Computed values

1. OH-terminated amorphous SiO2 (4.1 OH nm⁻²), band of the Si-O stretch of OH bonded to Si (mixed with the motion of the slab's own bonds; the lower in wavenumber of 2 such; one mode per cell) at the reacting site before the step O-H* + SiHCl3 → O-SiHCl2* + HCl, 1.5 nm² cell: r²SCAN+rVV10 (remark: not checked against measurements; one small patch, and a learned potential made the glass; less sure, as it couples to atoms that were held) infrared intensity (per cell, field normal to the surface) 10 km/mol
2. bare (0001) facet of β-phase Si3N4, band of the N-C stretch of CH3 bonded to N (mixed with the rock of CH3 bonded to C; the higher in wavenumber of 2 such; one mode per cell) at the reacting site after the step Hf(NEtMe)4 → Hf(NEtMe)3* + NEtMe*, 1.5 nm² cell: rev-vdW-DF2 (remark: not checked against measurements; the product may have lower forms) infrared intensity (per cell, field normal to the surface) 17 km/mol